Simulation summary

Crystal & Space group & Method & Result \\
\hline
tetragonal PdSr$_{3}$Ba & I4mm & AM05 & density of states within about 0.2 eV of the Fermi level 0.709 states/eV per atom \\
orthorhombic Al$_{2}$MoTi$_{3}$ & Cmmm & r2SCAN+SOC & density of states within about 0.2 eV of the Fermi level 0.364 states/eV per atom \\
tetragonal AuMgSrSi$_{2}$ & I$\bar{4}$m2 & r2SCAN & density of states within about 0.2 eV of the Fermi level 0.224 states/eV per atom; shear modulus (Hill average) 52.93 GPa; Young's modulus (Hill average) 128.6 GPa; elastic constant C11 137.3 GPa; elastic constant C12 34.95 GPa; elastic constant C13 44.64 GPa \\
rhombohedral SbInPAs & R3m & SCAN & density of states within about 0.2 eV of the Fermi level 0.146 states/eV per atom \\